We ran r2SCAN+rVV10 on cubic Cs2NaGdBr6 [Fm-3m] and found that its computed min. direct gap is 3.60 eV.
We ran DFT-HSE06 on orthorhombic K3AgO2 [Ibam] and found that its computed min. direct gap is 3.11 eV.
When matlockite-type PbBrF is calculated with DFT-HSE06, the computed min. direct gap is 3.59 eV, the density is 7.32 g/cc and the ΔE vs. competing phases is -19 meV/atom.
We ran HSEsol on cubic K3SbS4 [I-43m] and found that its computed min. direct gap is 3.54 eV, its computed band gap with SOC is 3.38 eV, its density is 2.69 g/cc and its ΔE vs. competing phases is 7 meV/atom.
When LuCuSbF [P4/nmm] is calculated with DFT-HSE06, the computed min. direct gap is 0.35 eV.
When NiMn3Se4 [Pmn21] is calculated with DFT-r2SCAN, the computed min. direct gap is 0.61 eV.
We ran DFT-HSE06 on triclinic Bi(N3)3 [P-1] and found that its computed min. direct gap is 3.06 eV.
When Ca3MoO6 [R-3] is calculated with DFT-HSE06, the computed min. direct gap is 4.02 eV.